PBEsol+D3(BJ) run on AlN (space group P63/mmc) (remark: doubtful: it includes the strain energy of another functional's geometry) finished: relative energy vs. the wurtzite polymorph = 220.7 meV per atom
mBEEF run on Sr2Ca4TeSe5 (space group C2/m) finished: hole conductivity effective mass (directional harmonic mean) = 0.543 mₑ
DFT (r2SCAN) run on ZrTi3C4 (space group I4/mmm, No. 139) finished: room-temperature resistivity = 18.3 micro-ohm cm
MS-B86bl run on Ba3ZrAl2O9 (space group P-3m1, No. 164) finished: formation energy = -2.68 eV atom⁻¹
DFT (LDA) run on Li3AgBr4 (space group I-42m, No. 121) (remark: doubtful) finished: hole conductivity effective mass (directional harmonic mean) = 1.132 mₑ
AM05 run on MgTl2SiTe4 (space group I-42m, No. 121), -1.5% [100] uniaxial strain finished: volume per atom = 30.8 Å^3/atom
DFT (PBEsol) run on NiAs-type BaO (space group P63/mmc, No. 194) finished: volume per atom = 19.9 Å^3/atom
PET-OMAD-S (machine-learned potential) run on GaAlNP (space group P3m1, No. 156) (remark: without LO-TO splitting) finished: top zone-centre optical mode = 704 1/cm